DFT results

Formula; Space group; measured; Method; Result
Li6Si2O7; P-421m; -; r2SCAN; "mean Bader effective charge QB of Li 0.90 e; mean Bader effective charge QB of Si 3.30 e; mean Bader effective charge QB of O -1.71 e"
Bi2O3; P1; Bi2O3 (monoclinic, P21/c): formation enthalpy = -574 kJ/mol, or -1.19 eV/atom (298 K); r2SCAN; ΔHf -1.23 eV/atom